Calculated properties

Crystal, Symmetry, Case, Method, Remark, Result
MgMnBi2S4Br2, C2/m, "As at the S position (AsS) (4-fold site), 1 out of 12", PBEsol+U, not the ground state, net magnetic moment of the simulation cell (spin only) 14 Bohr magnetons; largest atomic spin magnetic moment 4.578 Bohr magnetons
EuCuSb, P63/mmc, "neutral Cu-on-Sb antisite, 24-atom cell", GGA-PBEsol, -, net magnetic moment of the simulation cell (spin only) 56 Bohr magnetons; largest atomic spin magnetic moment 6.830 Bohr magnetons
barium oxide (BaO), P42/mnm, "Y at the Ba position (YBa), 1 out of 16", GGA-PBEsol, doubtful, net magnetic moment of the simulation cell (spin only) 0.250 Bohr magnetons; largest atomic spin magnetic moment 0.006 Bohr magnetons
CuI2O6, P21, "S at the O position (SO) (site 3 of 6), 1 out of 24", PBEsol+D3(BJ)+U, -, net magnetic moment of the simulation cell (spin only) 3.999 Bohr magnetons; largest atomic spin magnetic moment 0.691 Bohr magnetons
In3Al5P6As2, Pm, "Hg at the In position (HgIn) (site 2 of 3), 1 out of 6", r²SCAN+rVV10, doubtful, net magnetic moment of the simulation cell (spin only) 0.226 Bohr magnetons; largest atomic spin magnetic moment 0.049 Bohr magnetons
yttrium oxyorthogermanate (Y2GeO5), C2/c, "Co at the Ge position (CoGe), 1 out of 4", r²SCAN, -, net magnetic moment of the simulation cell (spin only) 5 Bohr magnetons; largest atomic spin magnetic moment 3.072 Bohr magnetons
Sn2Nb2O7, C2/m, "Ga at the Sn position (GaSn), with 12.5% gallium", r²SCAN, doubtful: it relaxed to a cell whose proportions differ from the given one's by over 8%, net magnetic moment of the simulation cell (spin only) 1 Bohr magnetons; largest atomic spin magnetic moment 0.196 Bohr magnetons
beta-rubidium silanide, -, "neutral H-site vacancy (VH) (site 2 of 2), simulation box of 30 atoms", r²SCAN, -, net magnetic moment of the simulation cell (spin only) 1 Bohr magnetons; largest atomic spin magnetic moment 0.059 Bohr magnetons
Sc2VAlO6, R3, "N at the O position (N_{O}) (site 2 of 2), with 16.7% nitrogen", r²SCAN, -, net magnetic moment of the simulation cell (spin only) 1 Bohr magnetons; largest atomic spin magnetic moment 0.816 Bohr magnetons
Ga6N2P3As, P3m1, "neutral Ga-site vacancy (VGa) (next to 3 N and 1 P), simulation box of 48 atoms", r²SCAN, "doubtful: the moment doesn't fit the electron count, so bands are partly filled on this k-mesh", net magnetic moment of the simulation cell (spin only) 1.446 Bohr magnetons; largest atomic spin magnetic moment 0.544 Bohr magnetons
Rb2FeI4, P21, "Te at the I position (TeI) (site 1 of 4), 1 out of 16", r²SCAN, -, net magnetic moment of the simulation cell (spin only) 17 Bohr magnetons; largest atomic spin magnetic moment 3.670 Bohr magnetons
InSnTe, -, "Ga at the Sn position (GaSn) in a sheet, 1 out of 8", TPSS, doubtful, net magnetic moment of the simulation cell (spin only) 0.420 Bohr magnetons; largest atomic spin magnetic moment 0.053 Bohr magnetons
GaBP2, Pmc21, "neutral Ga interstitial (Ga_{i}), simulation box of 32 atoms", MS1, -, net magnetic moment of the simulation cell (spin only) 1 Bohr magnetons; largest atomic spin magnetic moment 0.204 Bohr magnetons
palladium selenite (PdSeO3), -, "neutral Pd-site vacancy (VPd) in a sheet, simulation box of 40 atoms", MS-PBEl, -, net magnetic moment of the simulation cell (spin only) 2 Bohr magnetons; largest atomic spin magnetic moment 0.341 Bohr magnetons
SbBrCl3, P1, "S substituting for Br (site 1 of 2), 1 in 6", r²SCAN+D3(BJ), -, net magnetic moment of the simulation cell (spin only) 1 Bohr magnetons; largest atomic spin magnetic moment 0.651 Bohr magnetons
Ga2TaSbO8, Cmmm, "neutral Ga-site vacancy (VGa), simulation box of 24 atoms", GGA-PBEsol, -, net magnetic moment of the simulation cell (spin only) 3 Bohr magnetons; largest atomic spin magnetic moment 0.595 Bohr magnetons
Rb2LiLuCl6, Fm-3m, "neutral Li-site vacancy (VLi), simulation box of 40 atoms", RS-DDH, doubtful, net magnetic moment of the simulation cell (spin only) 1 Bohr magnetons
InGaZnO4, R3m, "Re substituting for In, 1 in 4", GGA-PBEsol, "doubtful: the moment doesn't fit the electron count, so bands are partly filled on this k-mesh", net magnetic moment of the simulation cell (spin only) 2.614 Bohr magnetons; largest atomic spin magnetic moment 2.111 Bohr magnetons
α-tellurium dioxide, -, "P at the Te position (PTe), 1 out of 8", r²SCAN+rVV10, -, net magnetic moment of the simulation cell (spin only) 1 Bohr magnetons; largest atomic spin magnetic moment 0.061 Bohr magnetons
lanthanum disilicate (La2Si2O7), P1, "N at the O position (NO) (site 11 of 14), 1 out of 28", r²SCAN, -, net magnetic moment of the simulation cell (spin only) 1 Bohr magnetons
TlZnCl3, C2/m, "neutral Zn-site vacancy (VZn), simulation box of 30 atoms", r²SCAN, -, net magnetic moment of the simulation cell (spin only) 2 Bohr magnetons; largest atomic spin magnetic moment 0.290 Bohr magnetons
beta-strontium orthosilicate, -, "Re at the Sr position (ReSr) (17-fold site), 1 out of 16", r²SCAN+D3(BJ)-ATM, -, net magnetic moment of the simulation cell (spin only) 3 Bohr magnetons; largest atomic spin magnetic moment 1.768 Bohr magnetons
beta-tellurium trioxide, -, "Rh at the Te position (RhTe), 1 out of 8", mBJ, -, net magnetic moment of the simulation cell (spin only) 3 Bohr magnetons; largest atomic spin magnetic moment 1.006 Bohr magnetons
Ba2ZrTiO6, Fm-3m, "In substituting for Ti, 1 in 4", r²SCAN+D3(BJ)-ATM, doubtful: the cell isn't fully relaxed, net magnetic moment of the simulation cell (spin only) 0.987 Bohr magnetons; largest atomic spin magnetic moment 0.066 Bohr magnetons